DFT results

An O atom (bonded to 1 In, 1 Ga and 2 Zn at 1.77 to 2.38 Å) in non-crystalline InGaZnO₄ (pristine, quenched model 8) was studied in r2SCAN with semicore states (remark: such values missed their lab check; a learned potential made the glass), where its NQCC C_Q for ¹⁷O equals -3.31 MHz.